Calculated properties

| formula | symmetry | system | theory | remark | result |
|---|---|---|---|---|---|
| α-cristobalite SiO2(101) at a surface chlorine coverage of 4.9 nm⁻² | - | Al atom (in CH3AlCl; bonded to C and Cl, and to 2 Cl of the surface) of reacted AlMe2Cl (split into CH3AlCl2 (with Cl from the slab, on Cl) and CH3 (on Si)), θ = 0.61 nm⁻² | r2SCAN on r2SCAN+rVV10 geometries | other products may be lower | ground-state QTAIM charge of Al 2.32 e; Q_Bader of Al (final state, incl. core-hole charge) 2.40 e; Bader electron gain ΔN of the adsorbate in response to core ionization (overestimates the transferred charge) 0.38 |
| bare, unpassivated amorphous Al2O3 | - | surface Al atom (bonded to 5 O, and to F of the adsorbate; 0.9 Å below the adsorbate-free surface's top heavy atom) beside reacted WF6 (split into F5W (on Al and O) and F (on Al)), θ = 0.90 nm⁻² | r2SCAN on r2SCAN+rVV10 geometries | one small patch, and a learned potential made the glass; other products may be lower | ground-state QTAIM charge of Al 2.52 e; Q_Bader of Al (final state, incl. core-hole charge) 3.00 e |
| Al3Ta | I4/mmm | Strukturbericht D0_22 | r²SCAN | - | net Bader atomic charge of Al, site with 8 Al plus 4 Ta nearest neighbors 0.45 e |
| Cu | Fm-3m | (111) cleavage with Al replacing Cu atoms at the fracture plane, Al at the cleaved surface after relaxation, Al areal density 2.01 nm⁻², i.e. 1 per 9 in-plane primitive cells, uncharged cell, interlayer spacing 2.06 Å at the cut | r²SCAN | - | Bader charge on Al 1.36 e; minimum Al-Cu distance 2.531 Å; height h_Al above the highest host surface atom 0.09 Å |